Calculated properties

Q: What does HISS give for the (001) face of Ta6RhPt5 intermetallic (space group Immm, #71) (17.8 Å slab) (remark: doubtful: it includes the strain energy of another functional's geometry)?
A: The surface formation energy is 3.05 J/m².

Task: estimate the r2SCAN result for the (10-10) surface of TiIrPt (space group P63/mmc) (11.3 Å film).
Answer: surface formation energy 2.10 J/m²

Task: estimate the HISS result for the (100) surface of CaCu9Cd2 (space group P4/mbm) (4.1 Å film) (remark: doubtful: it includes the strain energy of another functional's geometry).
Answer: surface formation energy 1.27 J/m²

Task: estimate the PBEsol+D3 result for the LiCN(110) surface (space group Pnma, #62) (10.1 Å slab) (remark: doubtful: it includes the strain energy of another functional's geometry).
Answer: surface formation energy 0.27 J/m²

Task: estimate the HSE06 result for the (11-20) face of potassium platinum fluoride (KPtF6) (space group R-3m, #166) (11.4 Å slab) (remark: doubtful: it includes the strain energy of another functional's geometry).
Answer: surface formation energy -0.01 J/m²

Task: estimate the PBEsol result for the (11-20) surface of La3P2S (space group P-3m1) (4.2 Å film).
Answer: surface formation energy 1.11 J/m²

Q: What does WC give for the (110) face of YNiCu intermetallic (space group Pmma, #51) (9.4 Å slab) (remark: doubtful: it includes the strain energy of another functional's geometry)?
A: The surface formation energy is 1.60 J/m².

Q: What does r2SCAN give for the (110) face of Sr4Mg3Zn2 intermetallic (space group C2/m, #12) (8.5 Å slab)?
A: The surface formation energy is 0.67 J/m².

Task: estimate the LDA result for the triclinic TlSbS2(100) surface (8.6 Å slab) (remark: doubtful: it includes the strain energy of another functional's geometry).
Answer: surface formation energy 0.26 J/m²

Q: What does WC give for the Pb3S2Se(010) surface (space group P21/m, #11) (9.0 Å slab) (remark: doubtful: it includes the strain energy of another functional's geometry)?
A: The surface formation energy is 0.34 J/m².

Q: What does LDA give for the (001) face of chromium tin sulfide (Cr4SnS8) (space group F-43m, #216) (10.0 Å slab) (remark: doubtful: it includes the strain energy of another functional's geometry)?
A: The surface formation energy is 0.45 J/m².

Q: What does PBEsol give for the (11-20) face of magnesium tin fluoride (MgSnF6) (space group R-3, #148) (13.3 Å slab)?
A: The surface formation energy is 0.69 J/m².

Q: What does HSE06 give for the (100) surface of Mg2CdZn2Se5 (space group Imm2) (6.2 Å film)?
A: The surface formation energy is 0.42 J/m².

Q: What does LDA give for the MgCd3STe3(11-20) surface (space group R3m, #160) (11.2 Å slab) (remark: doubtful: it includes the strain energy of another functional's geometry)?
A: The surface formation energy is 0.39 J/m².

Task: estimate the r2SCAN result for the (100) face of La4Ag3Sn intermetallic (space group I4/mmm, #139) (8.1 Å slab).
Answer: surface formation energy 0.79 J/m²

Q: What does PET-OMAD-S (machine-learned potential) give for the (100) face of hafnium telluride (Hf2Te) (space group C2/m, #12) (22.6 Å slab)?
A: The surface formation energy is 0.84 J/m².

Task: estimate the r2SCAN result for the Hf6C3N2O(100) surface (space group C2/m, #12) (13.7 Å slab).
Answer: surface formation energy 2.06 J/m²

Task: estimate the PET-MAD-S 1.6 (machine-learned potential) result for the (101) face of Sc5Au4In intermetallic (space group P4/mmm, #123) (13.2 Å slab).
Answer: surface formation energy 1.53 J/m²

Q: What does PBEsol give for the (110) surface of CoAgAl2 (space group Fm-3m) (4.2 Å film)?
A: The surface formation energy is 1.30 J/m².

Task: estimate the PET-OMAD-S (machine-learned potential) result for the (110) surface of Ti3Ru2Cu (space group P4/mmm) (8.6 Å film).
Answer: surface formation energy 2.10 J/m²

Q: What does HSE06 give for the CsH2N(110) surface (space group P21/m, #11) (9.6 Å slab)?
A: The surface formation energy is 0.04 J/m².

Q: What does HISS give for the (111) face of scandium indium nitride (Sc6In2N) (space group Fm-3m, #225) (20.6 Å slab) (remark: doubtful: it includes the strain energy of another functional's geometry)?
A: The surface formation energy is 1.19 J/m².

Q: What does SG4 give for the (101) face of ScW intermetallic (space group P4/nmm, #129) (11.8 Å slab) (remark: doubtful: it includes the strain energy of another functional's geometry)?
A: The surface formation energy is 2.25 J/m².

Task: estimate the PET-MAD-S 1.6 (machine-learned potential) result for the (100) surface of Al5P2As3 (space group C2) (8.8 Å film).
Answer: surface formation energy 1.60 J/m²

Task: estimate the HSE06 result for the (110) face of Mg3La4Sc intermetallic (space group P4/mmm, #123) (11.0 Å slab) (remark: doubtful: it includes the strain energy of another functional's geometry).
Answer: surface formation energy 0.85 J/m²

Task: estimate the PET-MAD-S 1.6 (machine-learned potential) result for the L12 Pt3In(111) surface (4.6 Å slab).
Answer: surface formation energy 1.48 J/m²

Q: What does PBEsol give for the (110) face of Sc3RhNi2 intermetallic (space group P4/mmm, #123) (4.4 Å slab)?
A: The surface formation energy is 1.46 J/m².

Task: estimate the MACE-MPA-0 (machine-learned potential) result for the (100) surface of Np2Pt2In (space group P4/mbm) (7.6 Å film).
Answer: surface formation energy 1.33 J/m²

Task: estimate the r2SCAN-L result for the (100) face of magnesium nickel oxide (MgNiO3) (space group Pnma, #62) (10.2 Å slab) (remark: doubtful: it includes the strain energy of another functional's geometry).
Answer: surface formation energy 1.63 J/m²

Task: estimate the r2SCAN result for the (10-10) face of manganese copper germanide (Mn3Cu4Ge2) (space group P-62m, #189) (17.9 Å slab).
Answer: surface formation energy 1.25 J/m²

Task: estimate the r2SCAN+D3(BJ) result for the (100) face of beryllium silver tin sulfide (BeAg2SnS4) (space group I-4, #82) (14.1 Å slab) (remark: doubtful: it includes the strain energy of another functional's geometry).
Answer: surface formation energy 0.95 J/m²

Q: What does HSE06 give for the (11-20) face of copper germanide (CuGe) (space group P63/mmc, #194) (11.3 Å slab) (remark: doubtful: it includes the strain energy of another functional's geometry)?
A: The surface formation energy is 0.99 J/m².